DFT results

Formula & Case & Method & Remark & Result \\
\hline
a-HfO$_2$ (6.7 OH/nm²) & reaction O-H* + Hf(NMe2)4 → O-Hf(NMe2)3* + HNMe2 (Hf(NMe2)4 = tetrakis(dimethylamido)hafnium) at a full inhibitor layer of ethanethiol (bound by EtSH + OH* → C2H5S* + H2O; 3.3 per nm²), 1.19 nm² surface unit cell & rev-vdW-DF2//r2SCAN+rVV10 & not checked against measurements; from a constrained structure, not a true saddle; one patch of a glass that a learned potential made & transition-state energy relative to the separated reactants 0.47 eV; E$_a$ from the adsorbed state 1.15 eV; E$_{TS}$(inhibited) − E$_{TS}$(uninhibited), each at its best site 2.14 eV \\
a-Al$_2$O$_3$ (7.2 OH/nm²) & reaction O-H* + MoCl5 → O-MoCl4* + HCl at a full inhibitor layer of phenol (bound by phenol + OH* → C6H5O* + H2O; 3.6 per nm²), 1.11 nm² surface unit cell & rev-vdW-DF2//r2SCAN+rVV10 & not checked against measurements; from a constrained structure, not a true saddle; one patch of a glass that a learned potential made; the slab has a lower form & transition-state energy relative to the separated reactants 1.64 eV; E$_a$ from the adsorbed state 2.27 eV; E$_{TS}$(inhibited) − E$_{TS}$(uninhibited), each at its best site 2.66 eV \\
fluorosilicate glass (SiOF) with 7 atomic percent fluorine (model composition Si$_{36}$F$_8$O$_{68}$) & reaction Si-O + NH3 → Si-NH2 + H-O of one molecule with one Si-O bond, attack on the Si of one SiO4 unit, at a 1.63 Å bond selected for a low-lying TS and product, leaving O shared by 2 Si at an angle of 123° & r2SCAN on r2SCAN+rVV10 geometries & barely checked against measurements; the glass is a bond-switching model; probably about 0.2 eV too low, to judge by coupled cluster on molecules & transition-state energy relative to the gas-phase molecule and pristine glass 0.61 eV \\
clean TiN(100) & reaction [C5H4N]* + MoO2Cl2 → Cl* + [C5H4N]MoO2Cl* at a full inhibitor layer of pyridine (bound by pyridine → C5H4N* + ½ H2; 4.5 per nm²), less one molecule per cell,, 1.78 nm² surface unit cell & rev-vdW-DF2//r2SCAN+rVV10 & not checked against measurements; from a constrained structure, not a true saddle; the top may be a constrained point on the way into the layer & transition-state energy relative to the separated reactants -0.19 eV \\
Si$_{44}$N$_{62}$H$_{26}$ supercell representing amorphous SiN:H with 20 at% H & reaction Si-H + HF → Si-F + H2 of one molecule with one Si-H bond, lowest identified by screening such bonds & rev-vdW-DF2 on r2SCAN+rVV10 geometries & barely checked against measurements; the glass is a bond-switching model; probably about 0.2 eV too low, to judge by coupled cluster on molecules & transition-state energy relative to the gas-phase molecule and pristine glass 0.54 eV \\
amorphous WO3 with 4.1 OH per nm² (a model of tungsten's native oxide), carrying the product of O-H* + MoO2Cl2 → O-MoO2Cl* + HCl & reaction MoO2Cl* + H2 → MoHO2* + HCl, 1.46 nm² surface unit cell & ωB97M-V//r2SCAN+rVV10 & not checked against measurements; a lower path may exist; one patch of a glass that a learned potential made; the precursor's own reaction is doubtful & transition-state energy relative to the separated reactants 1.49 eV \\
clean Cu(111) & reaction Ru(EtCp)2 → C14H17Ru* + H* (by C-H scission; Ru(EtCp)2 = bis(ethylcyclopentadienyl)ruthenium) at a full inhibitor layer of pyrrole (bound by pyrrole → C4H4N* + ½ H2; 4.0 per nm²), less one molecule per cell,, 1.48 nm² surface unit cell & rev-vdW-DF2//r2SCAN+rVV10 & not checked against measurements & transition-state energy relative to the separated reactants 0.83 eV; E$_a$ from the adsorbed state 1.79 eV; E$_{TS}$(inhibited) − E$_{TS}$(uninhibited), each at its best site 0.49 eV; ΔE$_{rxn}$ (separated reactants → adsorbed products) 0.53 eV \\
a-Si$_3$N$_4$ surface bearing 4.3 NH$_2$ groups and 4.3 NH groups per nm² & reaction N-H* + HfCp2Me2 → N-Hf(C5H5)2Me* + CH4 (HfCp2Me2 = bis(cyclopentadienyl)dimethylhafnium) at a full inhibitor layer of acetic acid (bound by AcOH + NH2* → C2H3O2* + NH3; 4.3 per nm²), less one molecule per cell,, 1.16 nm² surface unit cell & ωB97M-V//r2SCAN+rVV10 & not checked against measurements; its edge-sharing tetrahedra may be unusually reactive; one patch of a glass that a learned potential made; the slab has a lower form & transition-state energy relative to the separated reactants 0.57 eV; E$_a$ from the adsorbed state 1.62 eV; E$_{TS}$(inhibited) − E$_{TS}$(uninhibited), each at its best site 0.43 eV; ΔE$_{rxn}$ (separated reactants → adsorbed products) -1.67 eV; reaction energy between isolated reactants and isolated products -1.49 eV \\
bare W(110) & reaction [C4H12NSi]* + Ta(NMe2)5 → NMe2* + [C4H12NSi]Ta(NMe2)4* (Ta(NMe2)5 = pentakis(dimethylamido)tantalum) at a full inhibitor layer of bis(dimethylamino)dimethylsilane (bound by SiMe2(NMe2)2 → SiC4H12N* + C2H6N*; 1.3 per nm²), 1.48 nm² cell & r2SCAN+rVV10 & not checked against measurements; from a constrained structure, not a true saddle & transition-state energy relative to the separated reactants 3.62 eV; E$_a$ from the adsorbed state 4.36 eV \\
clean Mo(110) & reaction [C6H17N2Si]* + Mo(NMe2)4 → NMe2* + [C6H17N2Si]Mo(NMe2)3* (Mo(NMe2)4 = tetrakis(dimethylamido)molybdenum) at a full inhibitor layer of bis(dimethylamino)dimethylsilane (bound by SiMe2(NMe2)2 → SiC6H17N2* + ½ H2; 2.0 per nm²), 1.54 nm² surface unit cell & optB88-vdW//r2SCAN+rVV10 & not checked against measurements; a structure isn't fully relaxed; from a constrained structure, not a true saddle & transition-state energy relative to the separated reactants 2.98 eV \\
clean Ru(0001) & reaction [C3H8N]* + Hf(NMe2)4 → NMe2* + [C3H8N]Hf(NMe2)3* (Hf(NMe2)4 = tetrakis(dimethylamido)hafnium) at a full inhibitor layer of trimethylamine (bound by NMe3 → C3H8N* + ½ H2; 3.2 per nm²), 1.57 nm² surface unit cell & rev-vdW-DF2//r2SCAN+rVV10 & not checked against measurements; from a constrained structure, not a true saddle; the true top may be higher & transition-state energy relative to the separated reactants 0.84 eV; E$_a$ from the adsorbed state 1.51 eV \\
amorphous SiOCN with 11% H (modelled as Si40O40N18C10H14) & reaction Si-C + HF → Si-F + H-C of one molecule with one Si-C bond, at one 1.98 Å bond picked for a low transition state, with the attacked Si bonded to 2 O, 1 N and 1 C, and the leaving C to 2 H and 2 Si at angles of 97°, 109° and 140° to the bond & r2SCAN on r2SCAN+rVV10 geometries & barely checked against measurements; the glass is a bond-switching model; probably about 0.2 eV too low, to judge by coupled cluster on molecules & transition-state energy relative to the gas-phase molecule and pristine glass 0.66 eV; ΔE‡ relative to the molecule's lowest minimum beside the bond 1.12 eV \\
amorphous SiO2 with 4.1 OH per nm² & reaction O-H* + Ru(EtCp)2 → O-Ru(EtCp)* + EtCpH (Ru(EtCp)2 = bis(ethylcyclopentadienyl)ruthenium) at a full inhibitor layer of dichlorodimethylsilane (bound by SiMe2Cl2 + H* → SiC2H6Cl* + HCl; 2.8 per nm²), less one molecule per cell,, 1.45 nm² cell & HSE06-D3(BJ)//r2SCAN+rVV10 & not checked against measurements; one patch of a glass that a learned potential made; the slab has a lower form & transition-state energy relative to the separated reactants 1.81 eV; E$_a$ from the adsorbed state 2.75 eV; ΔE$_{rxn}$ (separated reactants → adsorbed products) 1.23 eV; reaction energy between isolated reactants and isolated products 1.85 eV \\
clean silicon (001) surface with a 2×1 reconstruction & reaction NH3(g) → NH2* + H* (dissociative adsorption; NH2 goes to the Si atom and H to the Ge atom) at neighbouring atoms of two dimers in one row (bare Si and bare Ge), surface cell area 2.36 nm² & r2SCAN+rVV10 & this method missed its lab check on barriers; a state with two lone dangling bonds may have a lower, spin-polarized form & transition-state energy relative to the separated reactants -0.58 eV; barrier for the reverse reaction 1.19 eV \\
hydroxylated monoclinic ZrO2(-111), with 4.5 bridging OH per nm² & reaction O-H* + Ru(tmm)(CO)3 → O-Ru(CO)3(tmm·H)* (Ru(tmm)(CO)3 = tricarbonyl(trimethylenemethane)ruthenium) at a full inhibitor layer of aniline (bound by aniline + OH* → C6H6N* + H2O; 2.3 per nm²), less one molecule per cell,, 1.33 nm² cell & HSE06-D3(BJ)//r2SCAN+rVV10 & not checked against measurements; other bonds change too & transition-state energy relative to the separated reactants -0.03 eV; E$_a$ from the adsorbed state 1.07 eV; E$_{TS}$(inhibited) − E$_{TS}$(uninhibited), each at its best site -0.22 eV; ΔE$_{rxn}$ (separated reactants → adsorbed products) -0.18 eV \\
a-Ga$_2$O$_3$ & reaction Ga-O + H2O → Ga-OH + H-O of one molecule with one Ga-O bond, representative scissile bond of 1.84 Å, attacked Ga center 5-fold coordinated by O, departing O 3-fold by Ga, angled 99° and 129° from that bond & rev-vdW-DF2 on r2SCAN+rVV10 geometries & barely checked against measurements; a learned potential made the glass; other bonds change too; probably about 0.2 eV too low, to judge by coupled cluster on molecules; the search is unsure in glasses with a metal; the attacked bond doesn't fully break & transition-state energy relative to the gas-phase molecule and pristine glass 1.24 eV \\
a-TiO$_2$ (4.1 OH/nm²) & reaction O-H* + HfCl4 → O-HfCl3* + HCl at a full inhibitor layer of acetic acid (bound by AcOH + OH* → C2H3O2* + H2O; 4.1 per nm²), less one molecule per cell,, 1.46 nm² surface unit cell & ωB97M-V//r2SCAN+rVV10 & not checked against measurements; one patch of a glass that a learned potential made & transition-state energy relative to the separated reactants -0.56 eV; E$_a$ from the adsorbed state 0.69 eV; E$_{TS}$(inhibited) − E$_{TS}$(uninhibited), each at its best site 0.88 eV; ΔE$_{rxn}$ (separated reactants → adsorbed products) -0.78 eV; reaction energy between isolated reactants and isolated products -0.46 eV \\
a-Nb$_2$O$_5$ & reaction Nb-O + H2O → Nb-OH + H-O of one molecule with one Nb-O bond, attack on the Nb of one NbO5 unit, at a 1.86 Å bond selected for a low-lying TS and product, leaving O shared by 2 Nb at an angle of 110° & rev-vdW-DF2 on r2SCAN+rVV10 geometries & barely checked against measurements; a learned potential made the glass; other bonds change too; probably about 0.2 eV too low, to judge by coupled cluster on molecules; the search is unsure in glasses with a metal; the attacked bond doesn't fully break; counted from a lower form of the glass & transition-state energy relative to the gas-phase molecule and pristine glass -0.23 eV \\
clean Pt(111) & reaction RuCp2 → Ru(C5H5)* + C5H5* (RuCp2 = bis(cyclopentadienyl)ruthenium), 1.07 nm² surface unit cell & rev-vdW-DF2//r2SCAN+rVV10 & r2SCAN+rVV10 missed its lab check on barriers; a higher saddle may lie on the way; its electronic state is in doubt & transition-state energy relative to the separated reactants -1.58 eV \\
Cu$_2$O(100) surface bearing 5.6 bridging OH groups per nm², representing the native oxide of copper & reaction [C4H10O3P]* + Ru(tmm)(CO)3 → [C4H10O3P]Ru(tmm)(CO)2* + CO (Ru(tmm)(CO)3 = tricarbonyl(trimethylenemethane)ruthenium) at a full inhibitor layer of butylphosphonic acid (bound by BuPO3H2 + OH* → PC4H10O3* + H2O; 5.6 per nm²), 1.43 nm² surface unit cell & rev-vdW-DF2//r2SCAN+rVV10 & not checked against measurements; from a constrained structure, not a true saddle & transition-state energy relative to the separated reactants 6.79 eV; E$_a$ from the adsorbed state 7.11 eV \\
clean TiSi$_2$(001) with the C54 structure & reaction Ru(dmpd)2 → C14H21Ru* + H* (by C-H scission; Ru(dmpd)2 = bis(2,4-dimethylpentadienyl)ruthenium), 1.57 nm² surface unit cell & RPBE//r2SCAN+rVV10 & r2SCAN+rVV10 missed its lab check on barriers; a higher saddle may lie on the way; other bonds change too; the slab has a lower form & transition-state energy relative to the separated reactants 0.22 eV \\
amorphous organosilicate dielectric (SiCOH) averaging 0.33 methyl groups per silicon atom (simulated as Si$_{30}$C$_{10}$O$_{55}$H$_{30}$) & reaction Si-O + H2 → Si-H + H-O of one molecule with one Si-O bond, on average for 3 bonds taken as representative & PBE0-D3(BJ) on r2SCAN+rVV10 geometries & barely checked against measurements; the glass is a bond-switching model; probably about 0.2 eV too low, to judge by coupled cluster on molecules & transition-state energy relative to the gas-phase molecule and pristine glass 2.59 eV; ΔE‡ relative to the molecule's lowest minimum beside the bond 2.70 eV \\
clean Si(001)-2×1 with rebonded SB steps & reaction GeCl2(g) → GeCl2* (addition to dangling bonds; the Ge atom bridges the two sites) at the two atoms of the upper terrace's last dimer (bare Si and bare Si), 4.73 nm² cell & HSE06-D3(BJ)//r2SCAN+rVV10 & r2SCAN+rVV10 missed its lab check on barriers; a lower path may exist; other bonds change too; the steps were kept buckled, though a level form with spins is lower in some methods & transition-state energy relative to the separated reactants -1.19 eV; barrier for the reverse reaction 0.62 eV \\
phosphosilicate glass (P/Si molar ratio 0.125, simulated as Si$_{32}$P$_4$O$_{74}$) & reaction P-O + HCl → P-Cl + H-O of one molecule with one P-O bond, single site picked for low TS energy, d(P–O) = 1.58 Å, attacked P coordination 4 O, leaving O coordination 1 P + 1 Si, ∠P–O–Si = 137° & r2SCAN+rVV10 & barely checked against measurements; the glass is a bond-switching model; other bonds change too; probably about 0.2 eV too low, to judge by coupled cluster on molecules; the highest of 2 saddles & transition-state energy relative to the gas-phase molecule and pristine glass 1.21 eV; ΔE‡ relative to the molecule's lowest minimum beside the bond 1.47 eV \\